unimolecular rate theory on PBE0-D3(BJ) gives gaseous AlH2(hfac) (10 Pa in 100 Pa of N2, hfac: hexafluoroacetylacetonate) (remark: the same calculation in ωB97M-V missed its lab check on main-group rates) a common logarithm of the upper bound to the total one-step unimolecular thermal decomposition rate in s⁻¹ at 100 °C of -19.7, a common logarithm of the upper bound to the total one-step unimolecular thermal decomposition rate in s⁻¹ at 200 °C of -12.1, a common logarithm of the upper bound to the total one-step unimolecular thermal decomposition rate in s⁻¹ at 300 °C of -7.1, a common logarithm of the upper bound to the total one-step unimolecular thermal decomposition rate in s⁻¹ at 400 °C of -3.6 and a T at which k_uni,max = 0.01 s⁻¹ (upper bound, all one-step unimolecular decomposition channels) of 460 °C.